First-principles data

formula & symmetry & case & theory & E$_{vac}$ − E$_{CBM}$ [eV] & experiment \\
\hline
ordered In$_{0.5}$Al$_{0.5}$P & P$\bar{4}$m2 & (100) face, 10.0 Å thick film & LDA & 4.57 & - \\
AgBiAsI & P3m1 & (11$\bar{2}$0) face, 4.3 Å thick film & WC & 3.73 & - \\
CaCl$_{2}$ & Fm$\bar{3}$m & (111) face, 7.6 Å thick film & PW91 & 2.26 & - \\
theta-Al$_{2}$O$_{3}$ & - & (001) face, 11.0 Å thick film & PBE & 3.87 & Al2O3 (amorphous): electron affinity = 3 eV \\